B_Si–H complex near the SiO2/Si(001) interface (model 2), 8.0 Å on the silicon side of interface no. 1 by r2SCAN (remark: one site in one model; shallow levels aren't counted) => stable charge across the gap of Si 0.00 e